Computed values

gaseous Nb(N(CH3)2)(CH3O)4 by ωB97X-D3(BJ) → dipole moment 0.09 D
gaseous Ru(MeCp)I by ωB97X-D3(BJ) → dipole moment 4.77 D
gaseous SiBr3OH by ωB97X-D3(BJ) → dipole moment 1.52 D
gaseous Sc(C5H4SiMe3)3 (C5H4SiMe3 has SMILES C[Si](C)(C)c1cc[cH-]c1), from the crystal with space group Pbca, 8 formula units per primitive cell, hypothetical packing copied from the Lu analogue by rev-vdW-DF2 → dipole moment 0.03 D, mean Sc-C bond length 2.583 Å
gaseous Mo(C2H5)I3 by ωB97X-D3(BJ) → dipole moment 3.48 D
gaseous RhF3 by ωB97X-D3(BJ) → dipole moment 2.52 D
gaseous RhH3(PF3)3 by ωB97X-D3(BJ) → dipole moment 0.99 D
gaseous Sc(PH2)Cl2 by ωB97X-D3(BJ) → dipole moment 0.61 D
gaseous Ti(CH2Ph)Cl3, name: (benzyl)trichlorotitanium by ωB97M-V without VV10//ωB97X-D3(BJ) → dipole moment 2.47 D
gaseous PMe2(SiMe3), name: dimethyl(trimethylsilyl)phosphine by ωB97M-V without VV10//ωB97X-D3(BJ) → dipole moment 1.27 D
gaseous Hf(OSi(OSiH3)2(cyclo[C(CH3)CHCHCHCH]))(CH3O)(MeCp)(CH3) by ωB97X-D3(BJ) → dipole moment 1.96 D
gaseous Ga(C2H5)2(NH2) by ωB97X-D3(BJ) → dipole moment 0.04 D
gaseous Fe(C5H3BrI)(C5H5) (C5H3BrI has SMILES Brc1c[cH-]cc1I), from the crystal with space group P212121, 4 formula units per primitive cell by rev-vdW-DF2 → dipole moment 2.63 D, lowest harmonic wavenumber 30 cm-1, mean Fe-C bond length 2.029 Å
gaseous TeCl(OSiMe3), name: chloro(trimethylsiloxo)tellurium by ωB97M-V without VV10//ωB97X-D3(BJ) → dipole moment 2.04 D
gaseous Re(C7H15O2)O3 (C7H15O2 has SMILES COC(C)(C)C(C)(C)[O-]), from the crystal with space group Pbca, 8 formula units per primitive cell by rev-vdW-DF2 → dipole moment 7.50 D, mean Re-O bond length 1.908 Å
gaseous In(CH3)(OH)2 by ωB97X-D3(BJ) → dipole moment 3.13 D
gaseous Cu3(C9H15N2)3 (C9H15N2 has SMILES CC(C)c1cc(C(C)C)[n-]n1), from the crystal with space group P21/c, 4 formula units per primitive cell by rev-vdW-DF2 → dipole moment 0.07 D, mean Cu-N bond length 1.842 Å
gaseous Ta(CH3S)Br4 by ωB97X-D3(BJ) → dipole moment 2.12 D
gaseous Sn(N(CH3)2)3I by ωB97X-D3(BJ) → dipole moment 1.35 D
gaseous Ti(C9H16NO2)2(NEt2)2 (C9H16NO2 has SMILES COCCCN=C(C)C=C(C)[O-]), from the crystal with space group C2/c, 2 formula units per primitive cell, hypothetical packing copied from the Zr analogue by rev-vdW-DF2 → dipole moment 2.44 D, mean Ti-O bond length 1.972 Å, mean Ti-N bond length 2.114 Å
gaseous Hg(S2CNMe2)2, from the crystal with space group C2/c, 2 formula units per primitive cell by rev-vdW-DF2 → dipole moment 0.06 D, lowest harmonic wavenumber 7 cm-1, mean Hg-S bond length 2.598 Å
gaseous Ni(N(CH3)2)Cl by ωB97X-D3(BJ) → dipole moment 5.41 D
gaseous Mg(CH3)Cp by ωB97X-D3(BJ) → dipole moment 0.75 D
gaseous SbCl2(NiPr2), name: dichloro(diisopropylamido)antimony by ωB97M-V without VV10//ωB97X-D3(BJ) → dipole moment 3.79 D
gaseous Ta(N(CH3)2)4(OOH) by ωB97X-D3(BJ) → dipole moment 2.36 D
gaseous CdI2, from the crystal with space group P3m1, 10 formula units per primitive cell by rev-vdW-DF2 → dipole moment 0.00 D
gaseous AgC10H17N2, the monomer of Ag4(C10H17N2)4 (C10H17N2 has SMILES CC1(C)CC2CC(C)(C)[N-]C2=N1), from the crystal with space group Fddd, 2 formula units per primitive cell, an ordered model of a disordered crystal by rev-vdW-DF2 → dipole moment 2.59 D, lowest harmonic wavenumber 34 cm-1
gaseous Ni(CH2CHCH2)(CH3C(O)O) by ωB97X-D3(BJ) → dipole moment 1.01 D
gaseous CH3Si(CH3)2SiClF2 by ωB97X-D3(BJ) → dipole moment 3.38 D
gaseous Re(SiHCl2)Cl4 by ωB97X-D3(BJ) → dipole moment 2.49 D
gaseous MoH(EtCp)2Cl by ωB97X-D3(BJ) → dipole moment 4.72 D
gaseous Os(C11H16)(acac)2 (C11H16 has SMILES CC1=CCC2CC1CC=C2C), from the crystal with space group C2/c, 4 formula units per primitive cell, hypothetical packing copied from the Ru analogue by rev-vdW-DF2 → dipole moment 2.36 D, mean Os-O bond length 2.079 Å, mean Os-C bond length 2.184 Å